Computed values

[r2SCAN meta-GGA] Ca8Au2Sn [C2/m]: CIELAB lightness L* = 79, CIELAB red-green coordinate a* = 5, color parameter b* = 4, chroma (C*ab) = 6
[r2SCAN meta-GGA] Ba2InSn2 [C2/m]: mean atomic volume = 36 A^3/atom